Simulation summary

Formula; System; Functional; Remark; Harmonic frequency [cm^-1]; Harmonic vibrational frequency upon H-to-D isotopic substitution [cm^-1]
α-cristobalite SiO2(101) slab bearing 4.9 single silanols (≡Si-OH) per square nanometer of surface; "band of the Si-O stretch of OH bonded to Si (mixed with the motion of the slab's own bonds; the higher in wavenumber of 2 such; one mode per cell) at the reacting site after the step O-HfCl3* + iPrOH → O-HfCl2(OiPr)* + HCl (earlier: HfCl4 binds at O-H and loses Cl as HCl), 1.6 nm² cell"; r2SCAN+rVV10; "such values missed their lab check in r2SCAN+rVV10; the product may have lower forms"; 980; 957